Simulation summary

AsSeCl (No. 186) by rVV10 -> calculated smallest direct gap 1.026 eV
CoAlCl6 (C2) by evGW0@r²SCAN -> calculated smallest direct gap 4.175 eV
MgCdZnTe3 (Cm), (010) surface, 4.5 Å film by HISS+SOC -> calculated smallest direct gap 3.382 eV
HgMg2Se3(010) surface (No. 9), 19.1 Å film by HSE06 -> calculated smallest direct gap 2.380 eV
Rb4OBr2(100) surface (No. 139), 8.1 Å film by PBEsol -> calculated smallest direct gap 0.484 eV
K2Rb2OBr2 (No. 139) by HSE06 -> calculated smallest direct gap 2.148 eV
Sc2CrH6 (Fm-3m), (111) surface, 11.2 Å film by r²SCAN+rVV10 -> calculated smallest direct gap 0.964 eV
Ba2Se3 (No. 109) by HSE06 -> calculated smallest direct gap 1.654 eV
Sn2NiRuTa2(110) surface (No. 122), 4.3 Å film by HSE06 (remark: doubtful) -> calculated smallest direct gap 0.495 eV
CaZnAs (C2/m), (010) surface, 6.3 Å film by HSE06 -> calculated smallest direct gap 0.925 eV
Sn2BaO3(001) surface (No. 74), 10.3 Å film by HSE06 -> calculated smallest direct gap 2.064 eV
ScIn3GaN5 (Imm2), (100) surface, 6.9 Å film by HISS (remark: doubtful: the cells may differ in a second way, such as a distortion that only some of them made, so their differences needn't come from the stated change) -> calculated smallest direct gap 2.094 eV